Calculated properties

Al₂O₃ (amorphous) on Ga₂O₃(2̄01) (β phase), Al atom (bonded to 5 O at 1.76 to 2.04 Å; 3.2 Å from the defect's centre; 3.8 Å into the amorphous Al2O3 from the interface) at an O vacancy (charge +2; 1.9 Å into the amorphous Al2O3 from the interface) in a stack by PBEsol ΔSCF on HSE06 geometries (remark: atoms' shifts narrowly missed their lab check; one small model of the interface; the glass has partly ordered; the frozen core made Al's shifts 12% off in test molecules) => ΔE_B(Al 2p) referenced to the average line position inside the a-Al₂O₃ layer without the defect 1.08 eV, Al 2p binding energy shift due to initial-state effects, relative to the line averaged over the interior of the amorphous Al₂O₃ before the defect is introduced 1.14 eV, total minus initial-state Al 2p BE shift, both measured from the mean line inside the amorphous Al₂O₃ with the defect absent -0.06 eV
amorphous SiO₂ capped with amorphous Al₂O₃, Al atom (bonded to 4 O at 1.75 to 1.91 Å; 3.1 Å from the defect's centre; 1.8 Å into the amorphous Al2O3 from the interface) at an O vacancy with added 2 H (charge +4; 2.0 Å into the amorphous Al2O3 from the interface) in a stack by r2SCAN ΔSCF on HSE06 geometries (remark: atoms' shifts narrowly missed their lab check; one small model of the interface; includes a wider rearrangement of the stack; an unsure alignment; atoms move off their sites; the passivant doesn't stay bonded at the defect; the frozen core made Al's shifts 12% off in test molecules) => ΔE_B(Al 2p) relative to the same atom in the defect-free system 3.59 eV
slab of Al₀.₂₅Ga₀.₇₅N with Si₃N₄-covered polar faces, Al atom (bonded to 3 N at 1.89 to 1.95 Å; 1.8 Å from the defect's centre; 5.8 Å into the Al0.25Ga0.75N from the interface at the metal face (0001) of Al0.25Ga0.75N) at an N vacancy (charge 0; spin moment 1 μB; 5.8 Å into the Al0.25Ga0.75N from the interface at the N face (000-1) of Al0.25Ga0.75N) in a stack by r2SCAN ΔSCF on HSE06 geometries (remark: atoms' shifts narrowly missed their lab check; one small model of the interface; the mean of any spin-split line; the frozen core made Al's shifts 12% off in test molecules) => Al 2p XPS chemical shift relative to the average binding energy inside defect-free Al₀.₂₅Ga₀.₇₅N -0.08 eV
Al₀.₂₅Ga₀.₇₅N/GaN(0001) with the Al₀.₂₅Ga₀.₇₅N coherently strained to the substrate, Al atom (bonded to 4 N at 1.84 to 2.21 Å; 2.7 Å from the defect's centre; 3.4 Å into the Al0.25Ga0.75N from the interface at the Ga face (0001) of GaN) at an N vacancy (charge +3; 6.1 Å into the Al0.25Ga0.75N from the interface at the Ga face (0001) of GaN) in a stack by HSE06 ΔSCF (remark: atoms' shifts narrowly missed their lab check; one small model of the interface; the alloy is an ordered stand-in; the frozen core made Al's shifts 12% off in test molecules) => ΔE_B(Al 2p) relative to the same atom in the defect-free system 1.57 eV
amorphous InGa₃Zn₂O₈ capped with amorphous Al₂O₃, Al atom (bonded to 1 H at 1.64 Å and 3 O at 1.72 to 1.78 Å; bonded to the added H; 1.8 Å into the amorphous Al2O3 from the interface) at an O vacancy with added 2 H (charge +2; 0.1 Å into the amorphous Al2O3 from the interface) in a stack by HSE06 ΔSCF (remark: atoms' shifts narrowly missed their lab check; one small model of the interface; includes a wider rearrangement of the stack; the frozen core made Al's shifts 12% off in test molecules) => ΔE_B(Al 2p) relative to the same atom in the defect-free system 0.78 eV
beta-gallium sesquioxide, Al_Ga–Mg_Ga complex, charge -1, on the Ga site with 6 O at 1.94 to 2.08 Å, atom: Al with 6 O at 1.83 to 2.04 Å, part of the defect by PBEsol ΔSCF on r2SCAN geometries (remark: such values missed their lab check, which had only other elements) => Al 2p core-level binding energy shift relative to substitutional Al on the Ga site in charge state 0 -0.50 eV
m-zirconium(IV) oxide, Al_Zr–C_O complex, charge +1, on the O site with 3 Zr at 2.05 to 2.16 Å, atom: Al with 4 O at 1.83 to 1.94 Å and 1 C at 1.92 Å, part of the defect by HSE06 ΔSCF on r2SCAN geometries (remark: such values missed their lab check, which had only other elements) => Al 2p core-level binding energy shift relative to substitutional Al on the Zr site in charge state -1 -1.00 eV
Al₂O₃/As-terminated In₀.₅Ga₀.₅As(001), Al atom (bonded to 5 O at 1.78 to 1.98 Å; bonded to the added O; 1.6 Å into the amorphous Al2O3 from the interface) at an As dangling bond (backed by one Al, one Ga and one In) with added OH (charge 0; 0.6 Å into the In0.5Ga0.5As from the interface) in a stack by HSE06 ΔSCF (remark: atoms' shifts narrowly missed their lab check; one small model of the interface; the alloy is an ordered stand-in; the frozen core made Al's shifts 12% off in test molecules) => ΔE_B(Al 2p) relative to the same atom in the defect-free system 0.39 eV
wurtzite AlN (P63mc), Sc on Al's site next to interstitial N, charge -1, atom: Al with 5 N at 1.88 to 1.93 Å, 1.9 Å from the defect by r2SCAN ΔSCF (remark: such values missed their lab check, which had only other elements) => Al 2p core-level binding energy shift from the defect-free crystal -0.83 eV, initial-state component of the aluminum 2p XPS chemical shift, referenced to the defect-free host -0.78 eV, final-state contribution to the Al 2p core-level shift relative to the perfect crystal -0.05 eV
(0001) Al₀.₂₅Ga₀.₇₅N capped with Al₂O₃, Al atom (bonded to 1 O at 1.81 Å and 3 N at 1.89 to 1.91 Å; bonded to the added O; 1.7 Å into the Al0.25Ga0.75N from the interface at the N face (000-1) of Al0.25Ga0.75N) at an N dangling bond (backed by two Ga and one Al) with O in place of the N (charge 0; 1.2 Å into the Al0.25Ga0.75N from the interface at the N face (000-1) of Al0.25Ga0.75N) in a stack by HSE06 ΔSCF (remark: atoms' shifts narrowly missed their lab check; one small model of the interface; the glass has partly ordered; the frozen core made Al's shifts 12% off in test molecules) => Al 2p XPS chemical shift relative to the average binding energy inside defect-free Al₀.₂₅Ga₀.₇₅N 0.42 eV
amorphous HfO2 between Ti3AlC(001) electrodes, Al atom (bonded to 8 Ti at 2.69 to 3.12 Å, 1 Hf at 2.79 Å and 1 La at 3.18 Å; bonded to the added La; in the electrode's outer plane) at La on Hf's site (2.7 Å into the amorphous HfO2 from the electrode's outer plane) in a stack by PBEsol ΔSCF on r2SCAN geometries (remark: atoms' shifts narrowly missed their lab check; one small model of the interface; the stack's own moments are left out; the frozen core made Al's shifts 12% off in test molecules) => Al 2p core-electron binding energy (CEBE) minus its mean inside the electrode without the defect -0.52 eV, Al 2p core-level shift in the initial-state approximation, relative to the average for atoms inside the electrode in the absence of the defect -0.42 eV, final-state contribution to the Al 2p core-level shift relative to the mean line inside the electrode without the defect -0.10 eV
Al₂O₃/4H-SiC(0001) interface, Al atom (bonded to 4 O at 1.71 to 1.78 Å; 3.0 Å from the defect's centre; 5.8 Å into the amorphous Al2O3 from the interface at the Si face (0001) of 4H-SiC) at an O vacancy (charge +2; 2.9 Å into the amorphous Al2O3 from the interface at the Si face (0001) of 4H-SiC) in a stack by PBEsol ΔSCF on HSE06 geometries (remark: atoms' shifts narrowly missed their lab check; one small model of the interface; includes a wider rearrangement of the stack; atoms move off their sites; the frozen core made Al's shifts 12% off in test molecules) => ΔE_B(Al 2p) referenced to the average line position inside the a-Al₂O₃ layer without the defect 0.21 eV, Al 2p binding energy shift due to initial-state effects, relative to the line averaged over the interior of the amorphous Al₂O₃ before the defect is introduced 0.13 eV, total minus initial-state Al 2p BE shift, both measured from the mean line inside the amorphous Al₂O₃ with the defect absent 0.08 eV
Al₂O₃-covered Si(001), Al atom (bonded to 3 O at 1.81 to 1.96 Å and 1 Al at 2.66 Å; 1.3 Å from the defect's centre; 4.6 Å into the amorphous Al2O3 from the interface) at an O vacancy (charge 0; 3.8 Å into the amorphous Al2O3 from the interface) in a stack by HSE06 ΔSCF (remark: atoms' shifts narrowly missed their lab check; one small model of the interface; includes a wider rearrangement of the stack; the frozen core made Al's shifts 12% off in test molecules) => ΔE_B(Al 2p) relative to the same atom in the defect-free system -0.62 eV
Al2O3 on GaN(0001), Al atom (bonded to 4 O at 1.73 to 1.83 Å; 2.3 Å from the defect's centre; 2.1 Å into the amorphous Al2O3 from the interface at the Ga face (0001) of GaN) at an O vacancy with added 2 H (charge +4; 1.7 Å into the amorphous Al2O3 from the interface at the Ga face (0001) of GaN) in a stack by PBEsol ΔSCF on HSE06 geometries (remark: atoms' shifts narrowly missed their lab check; one small model of the interface; the glass has partly ordered; includes a wider rearrangement of the stack; the passivant doesn't stay bonded at the defect; the frozen core made Al's shifts 12% off in test molecules) => ΔE_B(Al 2p) relative to the same atom in the defect-free system 2.03 eV, Al 2p core-level shift in the initial-state approximation, with respect to the same atom in the absence of the defect 2.02 eV, Al 2p ΔBE, final-state part (with defect minus without, same atom) 0.01 eV
corundum (aluminum(III) oxide), Cl_O–Ga_Al complex, charge -1, atom: Al with 5 O at 1.80 to 2.01 Å and 1 Cl at 2.16 Å, 2.2 Å from the defect by r2SCAN ΔSCF (remark: such values missed their lab check, which had only other elements) => Al 2p core-level binding energy shift from the defect-free crystal -0.63 eV, initial-state component of the aluminum 2p XPS chemical shift, referenced to the defect-free host -0.49 eV, final-state contribution to the Al 2p core-level shift relative to the perfect crystal -0.14 eV